Simulation summary

When Cd substituting for Ga in Sc2InGaO6 in R3 (1 in 4) is calculated with PBEsol, the lattice constant a is 5.304 Å, the length of lattice vector c is 14.29 Å, the ⟨d_NN⟩ (dopant site, 6-fold coordination) is 2.224 Å and the ΔV/V (per-atom volumes) is 2.355 %.
We ran PBE+D3(BJ) on ordered SnS₁.₂₅Se₀.₇₅ in No. 6 and found that its orientationally averaged effective hole mass (harmonic average) is 0.799 m_e.